Within r2SCAN + SOC, rhombohedral silver tantalum oxide (AgTaO3) (space group R-3) is found to have a spin-splitting energy ΔE (VB) of 0.00 meV, an α (VB spin splitting) of 0.00 eV Å, a CB spin splitting of 0.00 meV and a conduction-band spin-splitting constant α of 0.00 eV Å.

triclinic C10H10Cl2N6O (space group P-1) was studied in r2SCAN + SOC, where its spin-splitting energy ΔE (VB) equals 0.00 meV, its α (VB spin splitting) equals 0.00 eV Å, its CB spin splitting equals 0.00 meV and its conduction-band spin-splitting constant α equals 0.00 eV Å.

Within r2SCAN + SOC, trigonal ordered Cs0.5Na0.5BBr4 (space group P-3) is found to have a spin-splitting energy ΔE (VB) of 0.00 meV, an α (VB spin splitting) of 0.00 eV Å, a CB spin splitting of 0.00 meV and a conduction-band spin-splitting constant α of 0.00 eV Å.

C4H12N2S2Zn (space group C2/c) was studied in r2SCAN + SOC, where its spin-splitting energy ΔE (VB) equals 0.00 meV, its α (VB spin splitting) equals 0.00 eV Å, its CB spin splitting equals 0.00 meV and its conduction-band spin-splitting constant α equals 0.00 eV Å.

MgGaAlTe2Se2 (space group C2) was studied in r2SCAN + SOC, where its spin-splitting energy ΔE (VB) equals 0.00 meV, its α (VB spin splitting) equals 0.11 eV Å, its CB spin splitting equals 0.00 meV and its conduction-band spin-splitting constant α equals 0.18 eV Å.

Within r2SCAN + SOC, monoclinic C9H7NO4 (space group P21) is found to have a spin-splitting energy ΔE (VB) of 0.00 meV and a CB spin splitting of 0.00 meV.

FrMgAuS2 (space group Cmme) was studied in r2SCAN + SOC, where its spin-splitting energy ΔE (VB) equals 0.00 meV, its α (VB spin splitting) equals 0.00 eV Å, its CB spin splitting equals 0.00 meV and its conduction-band spin-splitting constant α equals 0.00 eV Å.

Within r2SCAN + SOC, monoclinic Ca4AsTe2Cl (space group P2/m) is found to have a spin-splitting energy ΔE (VB) of 0.00 meV, an α (VB spin splitting) of 0.00 eV Å, a CB spin splitting of 0.00 meV and a conduction-band spin-splitting constant α of 0.00 eV Å.

Within r2SCAN + SOC, trigonal Sc3SeBr4Cl3 (space group P3m1) is found to have a spin-splitting energy ΔE (VB) of 8 meV and a CB spin splitting of 0.00 meV.

rhombohedral cesium magnesium indium chloride (CsMg2In2Cl7) (space group R32) was studied in r2SCAN + SOC, where its spin-splitting energy ΔE (VB) equals 0.00 meV and its CB spin splitting equals 3 meV.

Within r2SCAN + SOC, rhombohedral lead actinium iodide (PbAc2I2) (space group R-3m) is found to have a spin-splitting energy ΔE (VB) of 0.00 meV, an α (VB spin splitting) of 0.00 eV Å, a CB spin splitting of 0.00 meV and a conduction-band spin-splitting constant α of 0.00 eV Å.

rhombohedral KIn(SeO4)2 (space group R-3) was studied in r2SCAN + SOC, where its spin-splitting energy ΔE (VB) equals 0.00 meV, its α (VB spin splitting) equals 0.00 eV Å, its CB spin splitting equals 0.00 meV and its conduction-band spin-splitting constant α equals 0.00 eV Å.

orthorhombic CaSiN2 was studied in r2SCAN + SOC, where its spin-splitting energy ΔE (VB) equals 0.00 meV, its α (VB spin splitting) equals 0.00 eV Å, its CB spin splitting equals 0.00 meV and its conduction-band spin-splitting constant α equals 0.00 eV Å.

triclinic C10H12BrNO4 (space group P-1) was studied in r2SCAN + SOC, where its spin-splitting energy ΔE (VB) equals 0.00 meV, its α (VB spin splitting) equals 0.00 eV Å, its CB spin splitting equals 0.00 meV and its conduction-band spin-splitting constant α equals 0.00 eV Å.

orthorhombic gallium aluminum selenide (GaAlSe3) (space group Cmc21) was studied in r2SCAN + SOC, where its spin-splitting energy ΔE (VB) equals 0.00 meV and its CB spin splitting equals 0.00 meV.

Within r2SCAN + SOC, Ca4Mg4Fe3H22 (space group P-43m) is found to have a spin-splitting energy ΔE (VB) of 0.00 meV and a CB spin splitting of 0.00 meV.

rhombohedral RbBe2(BO3)F2 (space group R32) was studied in r2SCAN + SOC, where its spin-splitting energy ΔE (VB) equals 13 meV, its α (VB spin splitting) equals 0.06 eV Å and its CB spin splitting equals 0.00 meV.

orthorhombic K2MgSiO4 (space group Pca21) was studied in r2SCAN + SOC, where its spin-splitting energy ΔE (VB) equals 0.00 meV and its CB spin splitting equals 0.00 meV.

Within r2SCAN + SOC, triclinic C16H10F2O3 (space group P-1) is found to have a spin-splitting energy ΔE (VB) of 0.00 meV, an α (VB spin splitting) of 0.00 eV Å, a CB spin splitting of 0.00 meV and a conduction-band spin-splitting constant α of 0.00 eV Å.

Within r2SCAN + SOC, monoclinic C14H12Fe2N2O6 (space group P21/c) is found to have a spin-splitting energy ΔE (VB) of 0.00 meV, an α (VB spin splitting) of 0.00 eV Å, a CB spin splitting of 0.00 meV and a conduction-band spin-splitting constant α of 0.00 eV Å.

Within r2SCAN + SOC, PoBr (space group C2/m) is found to have a spin-splitting energy ΔE (VB) of 0.00 meV, an α (VB spin splitting) of 0.00 eV Å, a CB spin splitting of 0.00 meV and a conduction-band spin-splitting constant α of 0.00 eV Å.

Within r2SCAN + SOC, triclinic C22H24N2O6S (space group P1) is found to have a spin-splitting energy ΔE (VB) of 1 meV and a CB spin splitting of 0.00 meV.

monoclinic P4O6S (space group P21/c) was studied in r2SCAN + SOC, where its spin-splitting energy ΔE (VB) equals 0.00 meV, its α (VB spin splitting) equals 0.00 eV Å, its CB spin splitting equals 0.00 meV and its conduction-band spin-splitting constant α equals 0.00 eV Å.

monoclinic In(SeH)Se (space group Pc) was studied in r2SCAN + SOC, where its spin-splitting energy ΔE (VB) equals 5 meV, its α (VB spin splitting) equals 0.17 eV Å, its CB spin splitting equals 6 meV and its conduction-band spin-splitting constant α equals 0.35 eV Å.